| Compound | Space group | Case | Theory | Mean distance from Ta to its 8 nearest neighbours [Å] |
|---|---|---|---|---|
| TaTiNb4Mo6 | Cmmm, no. 65 | 1 + 1 superlattice | r2SCAN | 2.782 |
| TaTiW2 | Pmmm | 3 + 3 superlattice | r2SCAN | 2.787 |
| Ta2Nb2Mn3Fe | Pmm2, no. 25 | 4 + 4 superlattice | PBEsol | 2.618 |